DFT results

Au5Cu4 (space group I4/mmm) / the Boltzmann equation for a metal (r2SCAN, scaled by Ziman's formula, with PBEsol's spin-orbit correction) / ρph(77 K) from Ziman's formula (r2SCAN, with any SOC correction) 1.24 μΩ·cm
Tl2CdLi3 (space group P4/mmm) / the Boltzmann equation for a metal (r2SCAN, scaled by Ziman's formula, with PBEsol's spin-orbit correction) / ρph(77 K) from Ziman's formula (r2SCAN, with any SOC correction) 4.27 μΩ·cm
Al5Ni2Hf (space group I4/mmm) / the Boltzmann equation for a metal (r2SCAN, scaled by Ziman's formula, with PBEsol's spin-orbit correction) / ρph(77 K) from Ziman's formula (r2SCAN, with any SOC correction) 1.57 μΩ·cm
W5Ta6Ti (space group Immm) / the Boltzmann equation for a metal (r2SCAN, scaled by Ziman's formula, with PBEsol's spin-orbit correction) / ρph(77 K) from Ziman's formula (r2SCAN, with any SOC correction) 2.31 μΩ·cm
SnTi2Si3 (space group Pmmn) / the Boltzmann equation for a metal (r2SCAN, scaled by Ziman's formula, with PBEsol's spin-orbit correction) / ρph(77 K) from Ziman's formula (r2SCAN, with any SOC correction) 3.35 μΩ·cm
Sn2Ni2Mg (space group P-3m1), spin-orbit: if heavy / the Boltzmann equation for a metal (r2SCAN, scaled by Ziman's formula, with PBEsol's spin-orbit correction) / ρph(77 K) from Ziman's formula (r2SCAN, with any SOC correction) 1.39 μΩ·cm
AuPb2Sn (space group I-42m) / the Boltzmann equation for a metal (r2SCAN, scaled by Ziman's formula, with PBEsol's spin-orbit correction) / ρph(77 K) from Ziman's formula (r2SCAN, with any SOC correction) 31.09 μΩ·cm
Pd2PtAg (space group Pmmm), spin-orbit: if heavy / the Boltzmann equation for a metal (r2SCAN, scaled by Ziman's formula, with PBEsol's spin-orbit correction) / ρph(77 K) from Ziman's formula (r2SCAN, with any SOC correction) 4.18 μΩ·cm
MoW3 (space group Fm-3m) / the Boltzmann equation for a metal (r2SCAN, scaled by Ziman's formula, with PBEsol's spin-orbit correction) / ρph(77 K) from Ziman's formula (r2SCAN, with any SOC correction) 0.81 μΩ·cm
HgTi2N (space group P63/mmc) / the Boltzmann equation for a metal (r2SCAN, scaled by Ziman's formula, with PBEsol's spin-orbit correction) / ρph(77 K) from Ziman's formula (r2SCAN, with any SOC correction) 2.25 μΩ·cm
AlRe (space group P4/nmm) / the Boltzmann equation for a metal (r2SCAN, scaled by Ziman's formula, with PBEsol's spin-orbit correction) / ρph(77 K) from Ziman's formula (r2SCAN, with any SOC correction) 5.78 μΩ·cm
NiHf6Te2 (space group P-62m) / the Boltzmann equation for a metal (r2SCAN, scaled by Ziman's formula, with PBEsol's spin-orbit correction) / ρph(77 K) from Ziman's formula (r2SCAN, with any SOC correction) 7.88 μΩ·cm
Hg2AcCa (space group Fm-3m) / the Boltzmann equation for a metal (r2SCAN, scaled by Ziman's formula, with PBEsol's spin-orbit correction) / ρph(77 K) from Ziman's formula (r2SCAN, with any SOC correction) 8.60 μΩ·cm
In3Ir2Ti3 (space group P-62m) / the Boltzmann equation for a metal (r2SCAN, scaled by Ziman's formula, with PBEsol's spin-orbit correction) / ρph(77 K) from Ziman's formula (r2SCAN, with any SOC correction) 8.06 μΩ·cm
IrLaGe3 (space group I4mm) / the Boltzmann equation for a metal (r2SCAN, scaled by Ziman's formula, with PBEsol's spin-orbit correction) / ρph(77 K) from Ziman's formula (r2SCAN, with any SOC correction) 4.68 μΩ·cm
L21 AlHfNi2 / the Boltzmann equation for a metal (r2SCAN, scaled by Ziman's formula, with PBEsol's spin-orbit correction) / ρph(77 K) from Ziman's formula (r2SCAN, with any SOC correction) 7.37 μΩ·cm
BiAg2Y5 (space group I4/mcm) / the Boltzmann equation for a metal (r2SCAN, scaled by Ziman's formula, with PBEsol's spin-orbit correction) / ρph(77 K) from Ziman's formula (r2SCAN, with any SOC correction) 28.09 μΩ·cm
rock-salt HfN (space group Fm-3m) / the Boltzmann equation for a metal (r2SCAN, scaled by Ziman's formula, with PBEsol's spin-orbit correction) / ρph(77 K) from Ziman's formula (r2SCAN, with any SOC correction) 2.36 μΩ·cm
MoTa4C4 (space group P3m1), spin-orbit: if heavy / the Boltzmann equation for a metal (r2SCAN, scaled by Ziman's formula, with PBEsol's spin-orbit correction) / ρph(77 K) from Ziman's formula (r2SCAN, with any SOC correction) 5.91 μΩ·cm
TlZr3O (space group Cmcm) / the Boltzmann equation for a metal (r2SCAN, scaled by Ziman's formula, with PBEsol's spin-orbit correction) / ρph(77 K) from Ziman's formula (r2SCAN, with any SOC correction) 11.86 μΩ·cm
Ta3B2 (space group P4/mbm) / the Boltzmann equation for a metal (r2SCAN, scaled by Ziman's formula, with PBEsol's spin-orbit correction) / ρph(77 K) from Ziman's formula (r2SCAN, with any SOC correction) 1.04 μΩ·cm
BiSc2S (space group R-3m) / the Boltzmann equation for a metal (r2SCAN, scaled by Ziman's formula, with PBEsol's spin-orbit correction) / ρph(77 K) from Ziman's formula (r2SCAN, with any SOC correction) 8.59 μΩ·cm
W2B (space group I4/m), spin-orbit: if heavy / the Boltzmann equation for a metal (r2SCAN, scaled by Ziman's formula, with PBEsol's spin-orbit correction) / ρph(77 K) from Ziman's formula (r2SCAN, with any SOC correction) 4.27 μΩ·cm
Hf4BN3 (space group R-3m), spin-orbit: if heavy / the Boltzmann equation for a metal (r2SCAN, scaled by Ziman's formula, with PBEsol's spin-orbit correction) / ρph(77 K) from Ziman's formula (r2SCAN, with any SOC correction) 4.05 μΩ·cm